Simulation summary

According to rev-vdW-DF2, AlMe3 adsorbed on TiN(111), with a full layer of O in the places of the next N (1.08 intact molecules per nm²) (remark: an idealized termination; at best metastable, as a reacted form is lower in r2SCAN+rVV10; a bond of the surface opens) has a shortest bond from adsorbate C to surface Ti of 2.15 Å.

According to r²SCAN + spin-orbit coupling, HfIr3 (Pm-3m) (r2SCAN structure) has a Fermi velocity averaged over the Fermi surface of 5.38 ×10⁵ m/s.

At the r²SCAN+rVV10 level, TiCl4 adsorbed on bare monoclinic ZrO2(-111) (coverage 0.75 per nm², intact) shows an E<sub>def</sub>(surface) of 1.91 eV, a distortion energy of the adsorbate, E<sub>dist</sub>,ads of 2.49 eV, an interaction energy of the deformed adsorbate and surface of -7.45 eV, a non-local van der Waals contribution to the adsorption energy of -0.59 eV, a ΔZPVE upon adsorption of 0.03 eV and a highest-frequency harmonic mode of the adsorbate of 808 cm⁻¹.

At the transition-state theory on r²SCAN+rVV10 level, tetrakis(dimethylamido)molybdenum adsorbed on a full inhibitor layer of bis(dimethylamino)dimethylsilane (bound by SiMe2(NMe2)2 + H* → SiC4H12N* + C2H7N; 1.8 per nm²), less one molecule per cell, on amorphous Al2O3 with 7.2 OH per nm² (1.11 nm² cell, gas at 10 Pa) (remark: not checked against measurements; its electronic state is in doubt; one patch of a glass that a learned potential made; the slab has a lower form; with estimated vibrations) shows a log10 of the equilibrium site occupancy (fraction of sites) by the intact molecule at 250 °C, neglecting reactions of -5.2.

At the optB88-vdW//rev-vdW-DF2 level, the reaction 32 Mo(s) + Mo(acac)3(g) → 15 Mo2C(s) + 3 MoO2(s) + 21/2 H2(g) (acac: acetylacetonate) (remark: this method missed its lab check, putting depositions too far uphill) shows an electronic reaction energy ΔE<sub>r</sub> of -12.51 eV, a free energy change of the reaction at 200 °C, 1 bar of each gas of -19.76 eV, a free energy change of the reaction at 300 °C, 1 bar of each gas of -20.69 eV and a free energy change of the reaction at 400 °C, 1 bar of each gas of -21.67 eV.

According to r²SCAN ΔSCF, interstitial H in w-AlN (charge +1, atom: N with 1 H at 1.01 Å and 3 Al at 1.90 Å, 1.0 Å from the defect) (remark: such values missed their lab check) has a ΔBE(N 1s) vs. defect-free bulk of 1.62 eV, an initial-state N 1s binding-energy shift with respect to the pristine crystal of 1.29 eV and a final-state term of the N 1s CLS (referenced to the defect-free bulk) of 0.33 eV.

According to r²SCAN ΔSCF on r²SCAN+rVV10 geometries, a C atom (in a molecule with no bond to the surface; bonded to 3 H and Si; one of 3 alike) of intact adsorbed SiMe3(NMe2) on (101)-oriented α-cristobalite SiO<sub>2</sub> with a single-silanol surface concentration of 4.9 × 10¹⁴ cm⁻² (adsorbed at an areal density of 0.61/nm²) (remark: its lab check passed, but had no case like this) has a C 1s core-electron binding energy (CEBE) from the adsorbate-free substrate's vacuum level on a scale anchored to one measured line of 289.68 eV.

According to r²SCAN, an In atom (bonded to 5 O; 2.80 Å from the defect) at an O vacancy holding one H (charge -1; as H on metal; the missing O was bonded to 2 In and 1 Ga; nearest metals Ga at 1.5 Å, In at 1.7 Å, In at 2.3 Å, Ga at 3.8 Å and In at 3.9 Å) in amorphous In-Ga-Zn oxide (In:Ga:Zn = 2:1:1) (remark: such values missed their lab check, which had only other elements; a learned potential made the glass; metals trap two of the electrons, and in HSE06 such forms are almost never as stable as charge +1) has an indium-115 quadrupolar coupling C_Q of -346 MHz and an asymmetry η<sub>Q</sub> of the quadrupole coupling tensor of 0.38.